Computed values

Bi2Sb2STe5 in Pm | PBE+D3 (remark: doubtful: it includes the strain energy of another functional's geometry) | formation energy -0.19 eV/atom
RbKSe3 in Cm | PBE+D3(BJ) (remark: doubtful: it includes the strain energy of another functional's geometry) | formation energy -0.83 eV/atom
ordered Hf0.5Ti0.5O2 in I-4m2, (100) surface plane, t_film = 5.8 Å | SevenNet-l3i5 (machine-learned potential) | surface energy γ 0.74 J/m²
YScNb2O8 in P2, neutral vacant Nb site (Va_Nb) (4-fold site), 24-site supercell | PBEsol | net spin magnetization integrated over the cell 5.001 μB | max. atomic spin moment m_s 0.867 μB